Simulation summary

[a learned potential, in random cells that it relaxed and DFT didn't] SnCdAg2Te4 (I-4, tetragonal), pair: Ag Cd: MLFF-predicted energy of ordering for MLFF-relaxed structures not relaxed in DFT = 15 meV/atom
[phonons at Γ and the response to a field (r²SCAN+rVV10)] AlSiCN (P3m1, trigonal): static relative permittivity supplied to AMSET = 9.4, polar phonon effective energy ħω_eff = 115 meV
[r²SCAN+rVV10] Pd5Ni4 (Immm, orthorhombic): bulk modulus B0 = 189 GPa
[r²SCAN, for the best-conducting or the mean polarisation] Pd5Te2 (C2/m, monoclinic) (remark: above a zero of ε1 at 5.01 eV that is too damped to count): lowest plasmon energy for the most conductive or the average polarisation = 14.13 eV
[DFT (r2SCAN)] ScKTe2 (R-3m, rhombohedral): lattice thermal conductivity along the most conductive direction at 300 K (BTE, r2SCAN) = 3.85 W/m-K
[Boltzmann equation in r²SCAN, with Ga's mass set to 112.4] GaZn2O2N (Cmc21, orthorhombic), temperature: 300, mass of: Ga, mass: 112.4: off-diagonal share of the phonon thermal conductivity at 300 K from r2SCAN Boltzmann transport with one atomic species assigned a different mass = 0.57 %, four-phonon contribution to the total scattering rate of heat-carrying phonons at 300 K with one element's mass modified (BTE, r2SCAN) = 7.9 %, mean free path above which phonons carry half of the heat at 300 K (Boltzmann transport equation, r²SCAN, altered mass for one element) = 222.1 nm, lattice thermal conductivity along the a axis at 300 K from the Boltzmann transport equation in r2SCAN with the atomic mass of one element changed = 34.20 W/m-K, b-direction κph at 300 K from the Peierls–Boltzmann equation at the r²SCAN level, with one element assigned a different atomic mass = 37.98 W/m-K, c-axis lattice thermal conductivity at 300 K from the Boltzmann transport equation in r2SCAN with the atomic mass of one element altered = 43.48 W/m-K
[Ziman's formula (on r²SCAN's electron-phonon coupling, with PBEsol's spin-orbit correction)] IrB3 (P63/mmc): temperature coefficient of the phonon-limited resistivity at 300 K (r2SCAN, with any spin-orbit correction) = 0.386 % per K
[revTPSS] Ni2CoSc4 (R-3m, rhombohedral): net magnetic moment μ = 0.00 μB per atom
[DFT-PBEsol] SrTi2Bi2O (P4/mmm): enthalpy of formation = -1.26 eV/atom
[DFT (r2SCAN)] B1 TiO: density ρ = 5.36 g/cm^3, decomposition energy (negative if stable) = 293 meV/atom, cohesive energy per atom = 6.27 eV/atom, density of states at the Fermi energy = 0.53 per eV per atom; vs experiment: density = 4.93 g/cm³ (NaCl type, vacancies on both sublattices), cohesive energy = 6.4335 eV per atom (cubic, 0 K)
[phonons at Γ and the response to a field (r²SCAN+rVV10)] PbGeO3 (R-3, rhombohedral): static relative permittivity supplied to AMSET = 9.8, polar phonon effective energy ħω_eff = 62 meV
[DFT (r2SCAN)] FeB-type HfSi (Pnma, orthorhombic): density ρ = 10.14 g/cm^3, decomposition energy (negative if stable) = -85 meV/atom, cohesive energy per atom = 6.41 eV/atom, density of states at the Fermi energy = 0.19 per eV per atom; vs experiment: density = 10.28 g/cm³ (X-ray)